DFT results

At the DFT-LDA level, PbSnO2 [I-4m2] shows a theoretical E<sub>g</sub> of 0.39 eV. According to DFT (PBE), Ge<sub>4</sub>Si<sub>3</sub> [R3m, #160] (-3.6% (0001) biaxial strain, out-of-plane dimension fixed) has a strain energy per atom of 37.05 meV atom⁻¹ and a ⟨σ<sub>∥</sub>⟩ (tension positive) of -8.005 GPa.